DFT results

Q: What does r²SCAN give for substitutional Hf on the Sc site (Hf$_{Sc}$) (site 2 of 3) in Y$_{2}$Sc$_{3}$AlN$_{6}$ (space group C2) (substituted fraction x = 1/9) (remark: doubtful)?
A: The energy of substitution is -0.15 eV.

Task: estimate the r²SCAN result for Y$_{8}$FeGa$_{2}$ (space group C2/m).
Answer: lattice parameter a 18.24 Å, unit cell dimension b 5.001 Å, c-axis lattice parameter 6.602 Å, density ρ 5.198 g/cc, average nearest-neighbor distance 2.910 Å and conventional unit-cell parameter β 105.9 deg

Q: What does HSE12+SOC give for the Rb$_{2}$MgClBr$_{3}$(100) surface (space group Immm) (7.5 Å thick)?
A: The electron affinity (EA) is 1.68 eV.

Q: What does HSE give for a neutral vacancy on the Ta sublattice (V$_{Ta}$) in TaWMo$_{2}$ (space group P4/mmm) (32-site supercell)?
A: The density of states within about 0.4 eV of the Fermi energy is 0.498 states/eV per atom.

Q: What does revTPSS give for substitutional Na on the Si site (Na$_{Si}$) (site 2 of 2) in Pd$_{2}$Si (palladium silicide) (space group P31m) (substituted fraction x = 1/9) (remark: doubtful: it includes the strain energy of another functional's geometry)?
A: The energy of substitution is 2.55 eV.

Q: What does r²SCAN give for Ag substituting for Pt in Pt2B (space group P63/mmc) (1 in 16)?
A: The energy of substitution is 0.54 eV.

Q: What does r²SCAN give for Nb8NiPt3 (space group I4mm)?
A: The heat of formation is -0.35 eV/atom.

Q: What does HSE give for the Ti$_{3}$Ru$_{4}$Al(100) surface (space group I4/mmm) (10.7 Å thick) (remark: doubtful: it includes the strain energy of another functional's geometry)?
A: The E$_{surf}$ is 2.91 J m-2.

Task: estimate the HSE result for the YScPd$_{2}$Ga$_{2}$(11$\bar{2}$0) surface (space group P$\bar{3}$m1) (6.6 Å thick).
Answer: calculated band gap 0.00 eV

Task: estimate the r²SCAN result for substitutional Cd on the Au site (Cd$_{Au}$) in Mg$_{2}$AuAg (space group Fm$\bar{3}$m) (substituted fraction x = 1/16).
Answer: density of states within about 0.4 eV of the Fermi energy 0.270 states/eV per atom

Q: What does GGA-PBEsol give for HfFeRhAl (space group F$\bar{4}$3m)?
A: The incompressibility is 202 GPa.

Task: estimate the r²SCAN result for In$_{2}$CS (space group P$\bar{4}$m2).
Answer: elastic modulus C$_{44}$ 44.48 GPa, Hill-averaged Poisson ratio 0.306, longitudinal wave velocity of the polycrystalline aggregate 5.034 km s⁻¹, transverse wave speed c$_{T}$ in a polycrystalline solid 2.662 km s⁻¹ and Debye temperature from elastic constants 322.4 K

Task: estimate the SCAN result for a neutral Li interstitial defect (Li$_{i}$) in Zr$_{3}$Ge$_{3}$N$_{8}$ (space group Imm2) (vs. pure elements, 28 atoms/cell) (remark: doubtful: it includes the strain energy of another functional's geometry).
Answer: formation energy -0.81 eV

Task: estimate the HSE12 result for the (110) surface of GeTe$_{2}$ (germanium ditelluride) (space group I$\bar{4}$2d) (8.3 Å thick).
Answer: calculated smallest direct gap 0.650 eV

Q: What does HSE give for substitutional Ga on the Al site (Ga$_{Al}$) in In$_{2}$Al (space group C2/c) (substituted fraction x = 1/8)?
A: The density of states within about 0.4 eV of the Fermi energy is 0.363 states/eV per atom.

Task: estimate the MACE-MPA-0 (machine-learned potential) result for Sn$_{4}$SO$_{2}$Se$_{3}$Te$_{2}$ (space group Pm) (remark: doubtful: it includes the strain energy of another functional's geometry).
Answer: mixing enthalpy with respect to Pm Sn$_{4}$S$_{3}$Se$_{3}$Te$_{2}$ and Pm Sn$_{4}$O$_{3}$Se$_{3}$Te$_{2}$ 12.37 meV/atom